1. t-Hf0.5Zr0.5O2 (101) slab in vacuum (P42/nmc, 6 cation layers), indexed on a 3.6 × 3.6 × 5.2 Å cell, Hf and Zr in alternate planes, 1×2 cell, bare, doped with 2 La for Hf and 1 O vacancy per 90 Å² cell, dopants in the second cation layer at the face with the lower vacuum level before doping: r2SCAN on r2SCAN+rVV10 geometries (remark: not checked against measurements) La doping energy ΔE with uptake of La2O3 (hexagonal) and release of HfO2 (monoclinic) -0.476 eV per La, doping-induced change in the vacuum-level step (face with the higher undoped vacuum level minus face with the lower) 0.85 eV
2. substrate-free ZrO2 film 6 cation layers thick, cut parallel to the (111) plane of the monoclinic P21/c crystal, bare, defects per 49 Å²: 2 La on Zr and 1 V_O, dopant position: cation layer 2 (surface = 1): LDA on r2SCAN+rVV10 geometries (remark: not checked against measurements) La doping energy ΔE with uptake of La2O3 (hexagonal) and release of ZrO2 (monoclinic) 0.089 eV per La, doping-induced change in the vacuum level difference (dopant-side surface minus opposite surface) -0.59 eV
3. substrate-free ultrathin film of anatase-type TiO2 (parent space group I41/amd, (101) orientation, 6 cation layers), unterminated 2×1 slab cell, 39 Å², 1 La replacing Ti with 1 H at interstitial sites, dopants in the middle of the slab: PBEsol on r2SCAN+rVV10 geometries (remark: not checked against measurements) solution energy (taking up hexagonal La2O3 and H2O and giving off rutile TiO2) 1.238 eV per La, absolute change on doping in the vacuum-level difference between the two faces 0.09 eV
4. substrate-free HfO2 film 6 cation layers thick, cut parallel to the (111) plane of the monoclinic P21/c crystal, bare, defects per 49 Å²: 2 La on Hf and 1 V_O, dopant position: cation layer 2 (surface = 1): r2SCAN on r2SCAN+rVV10 geometries (remark: not checked against measurements) La doping energy ΔE with uptake of La2O3 (hexagonal) and release of HfO2 (monoclinic) 0.196 eV per La, doping-induced change in the vacuum level difference (dopant-side surface minus opposite surface) -0.89 eV